Calculated properties

formula & space group & system & functional & remark & result \\
\hline
InGaAl2Sb4 (indium gallium aluminum antimonide) & Cm & - & GW (G0W0 from PBEsol) & - & theoretical smallest direct gap 0.944 eV \\
Sn2SSe & Pmn21 & - & LDA & doubtful: it includes the strain energy of another functional's geometry & energy of formation -0.49 eV per atom \\
VNbO4 (vanadium niobium oxide) & I-4m2 & -2.25% uniaxial strain parallel to [001] & PBE & - & net moment 0.31 μB per atom \\
SrCaTa2O6 (strontium calcium tantalum oxide) & I-42m & lattice parameters set to SrCaRu2O6 values & PBEsol & - & density of states within about 0.2 eV of the Fermi level 0.265 states/eV per atom \\
WReO6 (tungsten rhenium oxide) & P4/mmm & under 9 GPa & PBE & - & volume 13.4 Å³ per atom \\
Zr2TiN3 (zirconium titanium nitride) & C2/m & under uniaxial strain of -2.4% in the [010] direction, other dimensions fixed & PBE & - & density of states within about 0.4 eV of the Fermi level 0.360 states/eV per atom; energy relative to the unstrained cell 9.719 meV/atom; uniaxial stress, positive in tension -11.55 GPa \\
La2ScAlO6 (lanthanum scandium aluminum oxide) & P4/mmm & - & rev-vdW-DF2 & - & theoretical band gap 2.96 eV \\
TiTaRu2 intermetallic & Fm-3m & under 3 GPa & SevenNet-0 (machine-learned potential) & - & volume 15.2 Å³ per atom \\
Fe4RhCo3 intermetallic & P4/mmm & - & MACE-MPA-0 (machine-learned potential) & - & lowest optical phonon at the zone centre (negative if imaginary) 142.8 cm⁻¹ \\
Ru4GeSi3 & R3 & - & PET-OMat-S (machine-learned potential) & - & volume 13.6 Å³ per atom \\
HfCoIr2Si4 & Pm & - & PBEsol & - & lattice constant a 5.490 Å; lattice constant b 3.672 Å; lattice constant c 5.756 Å; density 10.72 g/cm³; mean distance to the nearest neighbour 2.354 Å; β of the conventional cell 101.4 ° \\
Cu2WS4 (copper tungsten sulfide) & - & isolated sheet, +4% in-plane uniaxial strain perpendicular to the shortest lattice vector & PBEsol & - & mean distance to the nearest neighbour 2.258 Å; height between the outermost atoms 2.547 Å; shortest distance from Cu to its first shell of neighbours 2.308 Å; longest distance from Cu to its first shell of neighbours 2.331 Å; transverse strain in the plane -0.375 % \\